Calculated properties

GaInS3 (Cmc21) was studied in r2SCAN+rVV10, where its mass density equals 4.18 g cm⁻³, its decomposition energy ΔEd (compound minus competing phases) equals -9 meV per atom and its cohesive energy per atom equals 3.77 eV per atom.